Hf3NSi (#63), (010) face, slab: large by RPBE → ΔE_H (RPBE) -0.885 eV
In3KPt (#107) by RPBE (remark: +0.11 eV on another face) → ΔE_H (RPBE) -0.15 eV
Er2FeSi2 (#12), (20-1) face by RPBE → ΔE_H (RPBE) -0.30 eV, energy of adsorption of CH3 (GGA-RPBE) 0.47 eV, ΔE(*H) − ΔE(*CH3) (GGA-RPBE) -0.77 eV
LaMo5O8 (#14), (011) face by RPBE → ΔE_H (RPBE) -0.48 eV